Calculated properties

When the decomposition of surface-bound CH₃CH₂I to surface-bound C₂H₅ and I on Mo(110) with 2.9 coadsorbed (CH₃)₃CN per nm² (supercell area of 1.75 nm²) is calculated with rev-vdW-DF2, the C-I bond length in the transition state (breaking bond) is 2.84 Å, the absolute value of the transition-state imaginary frequency, frozen slab is 172 cm⁻¹, the transition-state net Bader charge of the adsorbate is -0.46 e and the zero-point vibrational energy correction to the forward reaction barrier is -0.05 eV.